| formula | symmetry | case | method | vacuum work function [eV] |
|---|---|---|---|---|
| AlNb₂Ru₃ | P4/mmm, no. 123 | (110)-oriented surface, film thickness 8.8 Å | r²SCAN | 4.47 |
| Au2Ag3 | Immm | (001) surface, 21.5 Å film | GGA-PBEsol | 4.24 |